* (201)-oriented orthorhombic rhodium palladium phosphide RhPdP surface (Pnma): r2SCAN meta-GGA work function 4.8 eV
* orthorhombic barium manganese beryllium phosphide Ba12Mn23BeP24 (I222): r2SCANh (remark: the magnetic order is undecided) largest atomic moment 4.00 μB, magnetisation 0.04 T
* rhombohedral nickel platinum oxide NiPtO2 (R-3m): r2SCAN meta-GGA shear modulus 84 GPa, Young's modulus 223 GPa
* (100)-oriented tetragonal lead cadmium beryllium telluride PbCd7Be8Te16 surface (P-4): r2SCAN+rVV10 surface energy 0.4 J/m2
* ScRhGe (Pnma), temperature: 1600: PET-MAD, by classical dynamics mean linear thermal expansion from 300 K to 1600 K in dynamics under a universal potential 13.0 10⁻⁶/K
* tetragonal mercury indium gallium sulfide HgInGaS4 (I-4): HSE06+D3 volume 24 Å³/atom
* rhombohedral GdNi3 intermetallic (R-3m), neutral vacant nickel site (Va_Ni), Ni-rich: r2SCAN meta-GGA defect formation energy 1.2 eV
* (0001)-oriented trigonal titanium indium boride TiInB surface (P-3m1): the study of adsorption in BEEF-vdW (on RPBE's structures) spread of the adsorption energy of CO over BEEF-vdW's ensemble 0.04 eV
* LiZn2InS4 (I-4), (102) surface: r2SCAN+rVV10 surface energy 0.7 J/m2
* cubic PdP4F12 (I-43m): r2SCAN+rVV10 calculated band gap 5.0 eV
* Y6Ni23 (Fm-3m): r2SCAN meta-GGA volume 14 Å³/atom
* Zr3WRe5 (Cmcm): r2SCAN meta-GGA energy of formation -0.4 eV/atom
* monoclinic Na4CuSc2In3ZrS12 (C2/m): r2SCAN+rVV10 energy of formation -1.4 eV/atom
* monoclinic Co7Al3 intermetallic (C2/m), (510) slab: r2SCAN meta-GGA surface energy 2.3 J/m2
* orthorhombic Nd7B8C8TeSeS3 (Aea2): r2SCAN+rVV10 energy of formation -1.0 eV/atom
* Na2SrTeI2 (Pmmn): r2SCAN+rVV10 net moment 0.0 μB/atom